r2SCAN+rVV10 predicts that rhombohedral Ag4Bi3GeTe8 in R-3m has an average volume of silver atoms by Bader partitioning of 20.6 Å³, an average volume of bismuth atoms by Bader partitioning of 26.3 Å³, an average volume of germanium atoms by Bader partitioning of 20.9 Å³ and an average volume of tellurium atoms by Bader partitioning of 33.2 Å³.
r2SCAN predicts that ν-DyBO3 has an average volume of dysprosium atoms by Bader partitioning of 13.0 Å³, an average volume of boron atoms by Bader partitioning of 1.5 Å³ and an average volume of oxygen atoms by Bader partitioning of 13.6 Å³.
r2SCAN predicts that hexagonal Sc-Mg-Hf compound Sc6MgHf2 in P-6m2 has an enthalpy of formation of 0.05 eV atom⁻¹.
r2SCAN predicts that CaTa2F11 in Ibam has an average net Bader charge per Ca atom of 1.75 e, an average net Bader charge per Ta atom of 3.10 e and an average net Bader charge per F atom of -0.72 e.
r2SCAN+U predicts that CuMn2V3(PO4)6 in P1 has an energy above the ground-state hull of 31 meV/atom and a crystallographic density Dx of 3.42 g/cm^3.
r2SCAN predicts that orthorhombic Sc-Ru-Al compound ScRu3Al2 in Cmmm has a shear modulus G of 82.0 GPa, an elastic modulus (E) of 214 GPa, a lateral contraction ratio ν of 0.31, a crystallographic density Dx of 7.78 g/cm^3, a bulk modulus of elasticity of 183 GPa and an AU of 0.12.
r2SCAN+U gives triclinic Cu2V3(P5TeO20)(PO4) in P1 a bulk modulus B0 of 95 GPa.
HSE06 predicts that triclinic Ca2MgFe(CO3)4 in P-1 has a largest absolute integrated magnetization in any Fe atomic sphere of 3.51 μB.